Simulation summary

r2SCAN+rVV10 gives C7H8IN (space group P212121) an EFG V$_{zz}$ (N) of -8.49 ×10²¹ V/m², a quadrupole asymmetry parameter for nitrogen of 0.22, a magnitude of the N quadrupole coupling constant of 4.19 MHz, a highest N NQR frequency of 3.38 MHz, an EFG V$_{zz}$ (I) of 104 ×10²¹ V/m² and a quadrupole asymmetry parameter for iodine of 0.05.

r2SCAN+rVV10 predicts that tetragonal TlBaPaS$_{4}$ (space group #107) has an EFG V$_{zz}$ (Tl) of -15.3 ×10²¹ V/m², a quadrupole asymmetry parameter for thallium of 0.00, an EFG V$_{zz}$ (Ba) of -7.02 ×10²¹ V/m², a quadrupole asymmetry parameter for barium of 0.00, a magnitude of the Ba quadrupole coupling constant of 40.1 MHz and a highest Ba NQR frequency of 20.0 MHz.

r²SCAN predicts that monoclinic Pd$_{3}$Te$_{2}$Se$_{2}$ (space group #12) has an EFG V$_{zz}$ (Te) of 4.61 ×10²¹ V/m², a quadrupole asymmetry parameter for tellurium of 0.74, an EFG V$_{zz}$ (Se) of 4.18 ×10²¹ V/m² and a quadrupole asymmetry parameter for selenium of 0.70.

r²SCAN gives monoclinic CaAg$_{2}$GeF$_{8}$ (space group #10) an EFG V$_{zz}$ (Ag) of 8.26 ×10²¹ V/m², a quadrupole asymmetry parameter for silver of 0.32, an EFG V$_{zz}$ (Ca) of -6.11 ×10²¹ V/m², a quadrupole asymmetry parameter for calcium of 0.91, a magnitude of the Ca quadrupole coupling constant of 6.03 MHz and a highest Ca NQR frequency of 1.18 MHz.

r²SCAN gives hexagonal Mn$_{2}$AsTe (space group #187) an EFG V$_{zz}$ (Mn) of -0.80 ×10²¹ V/m², a quadrupole asymmetry parameter for manganese of 0.55, a magnitude of the Mn quadrupole coupling constant of 6.37 MHz, a highest Mn NQR frequency of 1.82 MHz, an EFG V$_{zz}$ (As) of -3.43 ×10²¹ V/m² and a quadrupole asymmetry parameter for arsenic of 0.04.

r²SCAN gives tetragonal ordered Mg$_{0.875}$Zn$_{0.125}$ (space group #139) an EFG V$_{zz}$ (Zn) of 0.90 ×10²¹ V/m², a quadrupole asymmetry parameter for zinc of 0.00, a magnitude of the Zn quadrupole coupling constant of 2.67 MHz and a highest Zn NQR frequency of 0.800 MHz.

r2SCAN+rVV10 predicts that orthorhombic RbLaZnSe$_{3}$ (space group #63) has an EFG V$_{zz}$ (Rb) of 0.31 ×10²¹ V/m², a quadrupole asymmetry parameter for rubidium of 0.90, a magnitude of the Rb quadrupole coupling constant of 1.01 MHz, a highest Rb NQR frequency of 0.570 MHz, an EFG V$_{zz}$ (La) of 5.98 ×10²¹ V/m² and a quadrupole asymmetry parameter for lanthanum of 0.14.

r²SCAN predicts that rhombohedral K$_{2}$PtTe$_{3}$O$_{12}$ (space group #166) has an EFG V$_{zz}$ (K) of 0.47 ×10²¹ V/m², a quadrupole asymmetry parameter for potassium of 0.00, a magnitude of the K quadrupole coupling constant of 0.681 MHz, a highest K NQR frequency of 0.341 MHz, an EFG V$_{zz}$ (Te) of -17.7 ×10²¹ V/m² and a quadrupole asymmetry parameter for tellurium of 0.09.

r²SCAN gives monoclinic MgPd$_{5}$ (space group #12) an EFG V$_{zz}$ (Mg) of -0.14 ×10²¹ V/m², a quadrupole asymmetry parameter for magnesium of 0.00, a magnitude of the Mg quadrupole coupling constant of 0.656 MHz and a highest Mg NQR frequency of 0.197 MHz.

r²SCAN predicts that rhombohedral CaIrF$_{6}$ (space group #148) has an EFG V$_{zz}$ (Ca) of -0.69 ×10²¹ V/m², a quadrupole asymmetry parameter for calcium of 0.00, a magnitude of the Ca quadrupole coupling constant of 0.679 MHz, a highest Ca NQR frequency of 0.145 MHz, an EFG V$_{zz}$ (F) of 16.8 ×10²¹ V/m² and a quadrupole asymmetry parameter for fluorine of 0.19.

r²SCAN gives monoclinic Cu$_{2}$ZrTeSeS (space group #12) an EFG V$_{zz}$ (Se) of 11.1 ×10²¹ V/m², a quadrupole asymmetry parameter for selenium of 0.51, an EFG V$_{zz}$ (S) of -5.32 ×10²¹ V/m², a quadrupole asymmetry parameter for sulfur of 0.57, a magnitude of the S quadrupole coupling constant of 8.93 MHz and a highest S NQR frequency of 4.70 MHz.

r²SCAN predicts that orthorhombic Ca$_{3}$ZnO$_{4}$ (space group #65) has an EFG V$_{zz}$ (Zn) of 1.43 ×10²¹ V/m², a quadrupole asymmetry parameter for zinc of 0.96, a magnitude of the Zn quadrupole coupling constant of 4.22 MHz and a highest Zn NQR frequency of 1.12 MHz.

r²SCAN gives rhombohedral Y$_{3}$Ni$_{7}$B$_{2}$ (space group #166) an EFG V$_{zz}$ (B) of -0.30 ×10²¹ V/m², a quadrupole asymmetry parameter for boron of 0.00, a magnitude of the B quadrupole coupling constant of 0.298 MHz and a highest B NQR frequency of 0.149 MHz.

r²SCAN predicts that orthorhombic BaCa$_{2}$Zr$_{2}$O$_{7}$ (space group #44) has an EFG V$_{zz}$ (Ba) of -4.51 ×10²¹ V/m², a quadrupole asymmetry parameter for barium of 0.32, a magnitude of the Ba quadrupole coupling constant of 25.7 MHz, a highest Ba NQR frequency of 13.1 MHz, an EFG V$_{zz}$ (Ca) of 3.14 ×10²¹ V/m² and a quadrupole asymmetry parameter for calcium of 0.13.

r²SCAN predicts that triclinic MgV$_{2}$Te$_{2}$O$_{10}$ (space group #2) has an EFG V$_{zz}$ (Mg) of -0.83 ×10²¹ V/m², a quadrupole asymmetry parameter for magnesium of 0.89, a magnitude of the Mg quadrupole coupling constant of 4.01 MHz, a highest Mg NQR frequency of 1.08 MHz, an EFG V$_{zz}$ (V) of -4.97 ×10²¹ V/m² and a quadrupole asymmetry parameter for vanadium of 0.57.

r2SCAN+rVV10 predicts that TlBa3US6 (space group R-3c) has an EFG V$_{zz}$ (Tl) of -15.3 ×10²¹ V/m², a quadrupole asymmetry parameter for thallium of 0.00, an EFG V$_{zz}$ (Ba) of -7.91 ×10²¹ V/m², a quadrupole asymmetry parameter for barium of 0.03, a magnitude of the Ba quadrupole coupling constant of 45.1 MHz and a highest Ba NQR frequency of 22.6 MHz.

r²SCAN gives tetragonal HfZrCuIn (space group #99) an EFG V$_{zz}$ (In) of -10.7 ×10²¹ V/m², a quadrupole asymmetry parameter for indium of 0.00, a magnitude of the In quadrupole coupling constant of 200 MHz and a highest In NQR frequency of 33.4 MHz.

r2SCAN+U predicts that trigonal BaVMo$_{2}$O$_{8}$ (space group #164) has an EFG V$_{zz}$ (Ba) of -19.2 ×10²¹ V/m², a quadrupole asymmetry parameter for barium of 0.00, a magnitude of the Ba quadrupole coupling constant of 110 MHz, a highest Ba NQR frequency of 54.8 MHz, an EFG V$_{zz}$ (V) of -0.60 ×10²¹ V/m² and a quadrupole asymmetry parameter for vanadium of 0.00.

r²SCAN gives orthorhombic CaLa$_{2}$Pd$_{4}$As$_{4}$ (space group #47) an EFG V$_{zz}$ (Ca) of 1.24 ×10²¹ V/m², a quadrupole asymmetry parameter for calcium of 0.42, a magnitude of the Ca quadrupole coupling constant of 1.22 MHz, a highest Ca NQR frequency of 0.257 MHz, an EFG V$_{zz}$ (La) of 1.78 ×10²¹ V/m² and a quadrupole asymmetry parameter for lanthanum of 0.11.

r2SCAN+rVV10 gives orthorhombic Cs$_{2}$LiCaBr$_{5}$ (space group #36) an EFG V$_{zz}$ (Li) of 0.105 ×10²¹ V/m², a quadrupole asymmetry parameter for lithium of 0.58, a magnitude of the Li quadrupole coupling constant of 0.102 MHz, a highest Li NQR frequency of 0.054 MHz, an EFG V$_{zz}$ (Ca) of -1.56 ×10²¹ V/m² and a quadrupole asymmetry parameter for calcium of 0.99.

r²SCAN predicts that CaBi6O4(PO4)4 (space group P-1) has an EFG V$_{zz}$ (Ca) of 2.62 ×10²¹ V/m², a quadrupole asymmetry parameter for calcium of 0.69, a magnitude of the Ca quadrupole coupling constant of 2.59 MHz and a highest Ca NQR frequency of 0.526 MHz.

r2SCAN+rVV10 gives rhombohedral Y$_{8}$As$_{3}$TeSe$_{4}$ (space group #166) an EFG V$_{zz}$ (As) of 0.84 ×10²¹ V/m², a quadrupole asymmetry parameter for arsenic of 0.80, a magnitude of the As quadrupole coupling constant of 6.30 MHz, a highest As NQR frequency of 3.47 MHz, an EFG V$_{zz}$ (Te) of 1.28 ×10²¹ V/m² and a quadrupole asymmetry parameter for tellurium of 0.00.

r²SCAN gives tetragonal ZrTaCo$_{2}$Ir$_{2}$Zn$_{2}$ (space group #115) an EFG V$_{zz}$ (Zr) of 0.64 ×10²¹ V/m², a quadrupole asymmetry parameter for zirconium of 0.00, a magnitude of the Zr quadrupole coupling constant of 2.72 MHz, a highest Zr NQR frequency of 0.815 MHz, an EFG V$_{zz}$ (Co) of -0.55 ×10²¹ V/m² and a quadrupole asymmetry parameter for cobalt of 0.74.

r2SCAN+U predicts that monoclinic MgVAs$_{2}$O$_{7}$ (space group #14) has an EFG V$_{zz}$ (Mg) of 1.42 ×10²¹ V/m², a quadrupole asymmetry parameter for magnesium of 0.99, a magnitude of the Mg quadrupole coupling constant of 6.85 MHz, a highest Mg NQR frequency of 1.82 MHz, an EFG V$_{zz}$ (V) of 2.87 ×10²¹ V/m² and a quadrupole asymmetry parameter for vanadium of 0.89.